## InRh$_{2}$NiC (P4/mmm, #123)
HISS results
bulk modulus: 242 GPa

## MgY$_{2}$Rh$_{2}$ (Immm, #71), at 1.5 gigapascals
PET-OMat-S (machine-learned potential) results
volume: 20.7 Å³ per atom